Calculated properties

Calculations on gaseous Co(MeCp)(C4H6) (name: (butadiene)(methylcyclopentadienyl)cobalt) with G0W0@ωB97X-D3(BJ)//ωB97X-D3(BJ) (remark: not checked against measurements) yield a negative of the energy of occupied level 7 relative to vacuum, counted from the highest, degenerate levels grouped of 9.3 eV, a negative of the energy of occupied level 8 relative to vacuum, counted from the highest, degenerate levels grouped of 11.2 eV, a negative of the energy of occupied level 9 relative to vacuum, counted from the highest, degenerate levels grouped of 12.6 eV, a negative of the energy of occupied level 10 relative to vacuum, counted from the highest, degenerate levels grouped of 12.8 eV, a negative of the energy of occupied level 11 relative to vacuum, counted from the highest, degenerate levels grouped of 13.4 eV and a negative of the energy of occupied level 12 relative to vacuum, counted from the highest, degenerate levels grouped of 13.5 eV.

With PBEsol, we obtain for the amorphous phase of Ru72Ta18C10 (melt-quench model) (remark: a learned potential made the glass) a typical nearest-neighbour C–C separation of 3.47 angstrom, a representative nearest-Ta distance for C atoms of 2.31 angstrom, a representative nearest-Ru distance for C atoms of 2.00 angstrom, a typical nearest-neighbour Ta–Ta separation of 3.10 angstrom, a representative nearest-Ru distance for Ta atoms of 2.55 angstrom and a typical nearest-neighbour Ru–Ru separation of 2.54 angstrom.